Simulation summary

At the r²SCAN level, Sc$_{4}$PtAu$_{3}$ (Pmmm) shows an electrons per atom (filled shells, Sc 3d) of 1.8, a band centre from the Fermi level (filled shells, Sc 3d) of -2.61 eV, an electrons per atom (filled shells, Pt 5d) of 9.0, a band centre from the Fermi level (filled shells, Pt 5d) of -3.69 eV, an electrons per atom (filled shells, Au 5d) of 9.6 and a band centre from the Fermi level (filled shells, Au 5d) of -5.26 eV. At the r²SCAN level, Ti$_{3}$Nb$_{2}$In$_{3}$ (Immm) shows an electrons per atom (filled shells, Ti 3d) of 2.9, a band centre from the Fermi level (filled shells, Ti 3d) of -1.59 eV, an electrons per atom (filled shells, Nb 4d) of 4.3, a band centre from the Fermi level (filled shells, Nb 4d) of -1.81 eV, an electrons per atom (filled shells, In 5s) of 1.1 and a band centre from the Fermi level (filled shells, In 5s) of -6.38 eV. At the r²SCAN level, Gd2TiO5 (Pnma) shows an electrons per atom (filled shells, O 2p) of 4.9 and a band centre from the valence band top (filled shells, O 2p) of -1.97 eV. At the r²SCAN+rVV10 level, SrMgSnBr$_{6}$ (P4$_{2}$nm) shows an electrons per atom (filled shells, Sn 5s) of 2.0, a band centre from the valence band top (filled shells, Sn 5s) of -4.76 eV, an electrons per atom (filled shells, Sn 5p) of 1.4, an electrons per atom (filled shells, Br 4p) of 5.6 and a band centre from the valence band top (filled shells, Br 4p) of -2.09 eV. According to r²SCAN, ScNbSnC (P6$_{3}$mc) has an electrons per atom (filled shells, Sc 3d) of 1.9, a band centre from the Fermi level (filled shells, Sc 3d) of -2.61 eV, an electrons per atom (filled shells, Nb 4d) of 4.1, a band centre from the Fermi level (filled shells, Nb 4d) of -3.10 eV, an electrons per atom (filled shells, Sn 5s) of 1.4 and a band centre from the Fermi level (filled shells, Sn 5s) of -7.72 eV. At the r²SCAN level, HfPdAl (Pnma) shows an electrons per atom (filled shells, Hf 5d) of 2.9, a band centre from the Fermi level (filled shells, Hf 5d) of -2.38 eV, an electrons per atom (filled shells, Pd 4d) of 9.2, a band centre from the Fermi level (filled shells, Pd 4d) of -4.30 eV, an electrons per atom (filled shells, Al 3p) of 2.4 and a band centre from the Fermi level (filled shells, Al 3p) of -3.05 eV. At the r²SCAN level, CaMg5Ag2 (Immm) shows an electrons per atom (filled shells, Ag 4d) of 9.9 and a band centre from the Fermi level (filled shells, Ag 4d) of -5.42 eV. According to r²SCAN, K$_{3}$Ca$_{2}$SbO$_{6}$ (C2/m) has an electrons per atom (filled shells, K 3p) of 6.0, a band centre from the valence band top (filled shells, K 3p) of -12.30 eV, an electrons per atom (filled shells, Sb 5s) of 0.8, a band centre from the valence band top (filled shells, Sb 5s) of -6.73 eV, an electrons per atom (filled shells, Sb 5p) of 1.1 and a band centre from the valence band top (filled shells, Sb 5p) of -3.40 eV. At the r²SCAN level, Ti$_{4}$FeIr$_{3}$ (I4/mmm) shows an electrons per atom (filled shells, Ti 3d) of 2.9, a band centre from the Fermi level (filled shells, Ti 3d) of -2.90 eV, an electrons per atom (filled shells, Fe 3d) of 6.8, a band centre from the Fermi level (filled shells, Fe 3d) of -2.16 eV, an electrons per atom (filled shells, Ir 5d) of 8.0 and a band centre from the Fermi level (filled shells, Ir 5d) of -4.04 eV. According to r²SCAN+rVV10, KMgCrSe3 (P21/m) has an electrons per atom (filled shells, K 3p) of 6.0, a band centre from the valence band top (filled shells, K 3p) of -13.95 eV, an electrons per atom (filled shells, Cr 3d) of 4.7, a band centre from the valence band top (filled shells, Cr 3d) of -2.05 eV, an electrons per atom (filled shells, Se 4p) of 5.0 and a band centre from the valence band top (filled shells, Se 4p) of -2.50 eV. According to r²SCAN, CaLaCuSi3 (Fmmm) has an electrons per atom (filled shells, Si 3p) of 3.2 and a band centre from the Fermi level (filled shells, Si 3p) of -3.09 eV. At the r²SCAN+rVV10 level, C$_{3}$H$_{6}$KO$_{7}$P (P2$_{1}$2$_{1}$2$_{1}$) shows an electrons per atom (filled shells, K 3p) of 6.0, a band centre from the valence band top (filled shells, K 3p) of -11.10 eV, an electrons per atom (filled shells, H 1s) of 0.5, a band centre from the valence band top (filled shells, H 1s) of -5.95 eV, an electrons per atom (filled shells, C 2p) of 2.4 and a band centre from the valence band top (filled shells, C 2p) of -5.47 eV. According to r²SCAN+rVV10, Nb$_{2}$Se$_{3}$ (P3m1) has an electrons per atom (filled shells, Nb 4d) of 4.3, a band centre from the Fermi level (filled shells, Nb 4d) of -3.04 eV, an electrons per atom (filled shells, Se 4p) of 4.3 and a band centre from the Fermi level (filled shells, Se 4p) of -4.05 eV. According to r²SCAN+rVV10, Rb$_{2}$KTlI$_{4}$ (P2/m) has an electrons per atom (filled shells, Rb 4p) of 6.0, a band centre from the valence band top (filled shells, Rb 4p) of -9.86 eV, an electrons per atom (filled shells, K 3p) of 6.0, a band centre from the valence band top (filled shells, K 3p) of -12.70 eV, an electrons per atom (filled shells, Tl 6s) of 2.0 and a band centre from the valence band top (filled shells, Tl 6s) of -3.59 eV. At the r²SCAN level, KBC4N4 (I41/a) shows an electrons per atom (filled shells, K 3p) of 6.0, a band centre from the valence band top (filled shells, K 3p) of -9.52 eV, an electrons per atom (filled shells, B 2p) of 2.3, a band centre from the valence band top (filled shells, B 2p) of -4.58 eV, an electrons per atom (filled shells, C 2p) of 2.5 and a band centre from the valence band top (filled shells, C 2p) of -1.87 eV. According to r²SCAN, Ba$_{6}$Ag$_{3}$Ge$_{5}$ (Cm) has an electrons per atom (filled shells, Ge 4p) of 3.7 and a band centre from the Fermi level (filled shells, Ge 4p) of -1.66 eV. According to r²SCAN+U, ZnNi$_{3}$B$_{4}$O$_{10}$ (P1) has an electrons per atom (filled shells, Zn 3d) of 10, a band centre from the valence band top (filled shells, Zn 3d) of -4.05 eV, an electrons per atom (filled shells, Ni 3d) of 8.2, a band centre from the valence band top (filled shells, Ni 3d) of -2.44 eV, an electrons per atom (filled shells, B 2p) of 1.1 and a band centre from the valence band top (filled shells, B 2p) of -5.36 eV. At the r²SCAN level, Sc$_{3}$MgN (Pm) shows an electrons per atom (filled shells, Sc 3d) of 1.8, a band centre from the Fermi level (filled shells, Sc 3d) of -1.57 eV, an electrons per atom (filled shells, N 2p) of 4.2 and a band centre from the Fermi level (filled shells, N 2p) of -4.27 eV. At the r²SCAN level, Ca$_{5}$Pd (Pnma) shows an electrons per atom (filled shells, Pd 4d) of 9.7 and a band centre from the Fermi level (filled shells, Pd 4d) of -3.06 eV. At the r²SCAN+rVV10 level, CsK4AuAs2 (P63/mmc) shows an electrons per atom (filled shells, Cs 5p) of 6.0, a band centre from the valence band top (filled shells, Cs 5p) of -9.85 eV, an electrons per atom (filled shells, K 3p) of 6.0, a band centre from the valence band top (filled shells, K 3p) of -14.91 eV, an electrons per atom (filled shells, Au 5d) of 9.7 and a band centre from the valence band top (filled shells, Au 5d) of -3.88 eV. At the r²SCAN+rVV10 level, C$_{12}$H$_{12}$IN$_{3}$O (P$\bar{1}$) shows an electrons per atom (filled shells, C 2p) of 2.8, a band centre from the valence band top (filled shells, C 2p) of -5.08 eV, an electrons per atom (filled shells, H 1s) of 0.7, a band centre from the valence band top (filled shells, H 1s) of -6.14 eV, an electrons per atom (filled shells, O 2p) of 4.6 and a band centre from the valence band top (filled shells, O 2p) of -3.91 eV. According to r²SCAN+rVV10, Rb2CuAuBr6 (I4/mmm) has an electrons per atom (filled shells, Rb 4p) of 6.0, a band centre from the valence band top (filled shells, Rb 4p) of -10.34 eV, an electrons per atom (filled shells, Cu 3d) of 9.6, a band centre from the valence band top (filled shells, Cu 3d) of -1.86 eV, an electrons per atom (filled shells, Au 5d) of 9.3 and a band centre from the valence band top (filled shells, Au 5d) of -4.14 eV. At the r²SCAN level, V$_{6}$MnGa (Pm$\bar{3}$) shows an electrons per atom (filled shells, V 3d) of 4.0, a band centre from the Fermi level (filled shells, V 3d) of -1.64 eV, an electrons per atom (filled shells, Mn 3d) of 5.7, a band centre from the Fermi level (filled shells, Mn 3d) of -2.52 eV, an electrons per atom (filled shells, Ga 4s) of 1.2 and a band centre from the Fermi level (filled shells, Ga 4s) of -7.47 eV. At the r²SCAN level, SrYAg2 (Amm2) shows an electrons per atom (filled shells, Y 4d) of 2.1, a band centre from the Fermi level (filled shells, Y 4d) of -1.52 eV, an electrons per atom (filled shells, Ag 4d) of 9.8 and a band centre from the Fermi level (filled shells, Ag 4d) of -5.19 eV. According to r²SCAN, SrAlIrO$_{6}$ (P312) has an electrons per atom (filled shells, Al 3p) of 0.6, a band centre from the Fermi level (filled shells, Al 3p) of -4.59 eV, an electrons per atom (filled shells, Ir 5d) of 5.9, a band centre from the Fermi level (filled shells, Ir 5d) of -5.71 eV, an electrons per atom (filled shells, O 2p) of 4.9 and a band centre from the Fermi level (filled shells, O 2p) of -3.12 eV. According to r²SCAN, LaNi$_{3}$Ga$_{2}$ (P6/mmm) has an electrons per atom (filled shells, Ga 4s) of 1.2, a band centre from the Fermi level (filled shells, Ga 4s) of -7.23 eV, an electrons per atom (filled shells, Ga 4p) of 2.3 and a band centre from the Fermi level (filled shells, Ga 4p) of -3.48 eV. At the r²SCAN level, MnFeGa (Pnma) shows an electrons per atom (filled shells, Ga 4p) of 2.7 and a band centre from the Fermi level (filled shells, Ga 4p) of -3.47 eV. At the r²SCAN+rVV10 level, Ba6Pt2HI3 (C2/m) shows an electrons per atom (filled shells, I 5p) of 5.7 and a band centre from the Fermi level (filled shells, I 5p) of -4.85 eV. At the r²SCAN+rVV10 level, C$_{10}$H$_{10}$O$_{2}$S$_{2}$ (C2/c) shows an electrons per atom (filled shells, C 2p) of 2.8, a band centre from the valence band top (filled shells, C 2p) of -4.99 eV, an electrons per atom (filled shells, H 1s) of 0.7, a band centre from the valence band top (filled shells, H 1s) of -6.23 eV, an electrons per atom (filled shells, O 2p) of 4.3 and a band centre from the valence band top (filled shells, O 2p) of -5.01 eV. At the r²SCAN+U level, MgNiP$_{2}$O$_{7}$ (P$\bar{1}$) shows an electrons per atom (filled shells, Ni 3d) of 8.2, a band centre from the valence band top (filled shells, Ni 3d) of -2.46 eV, an electrons per atom (filled shells, P 3p) of 1.1, a band centre from the valence band top (filled shells, P 3p) of -5.59 eV, an electrons per atom (filled shells, O 2p) of 5.1 and a band centre from the valence band top (filled shells, O 2p) of -3.21 eV. At the r²SCAN+rVV10 level, C$_{11}$H$_{13}$BrO$_{2}$Se (Cc) shows an electrons per atom (filled shells, Se 4p) of 3.9, a band centre from the valence band top (filled shells, Se 4p) of -2.74 eV, an electrons per atom (filled shells, Br 4p) of 5.1 and a band centre from the valence band top (filled shells, Br 4p) of -2.84 eV. At the r²SCAN level, CaSc2Zn3 (P4/mmm) shows an electrons per atom (filled shells, Sc 3d) of 2.2, a band centre from the Fermi level (filled shells, Sc 3d) of -1.50 eV, an electrons per atom (filled shells, Zn 3d) of 10 and a band centre from the Fermi level (filled shells, Zn 3d) of -7.22 eV.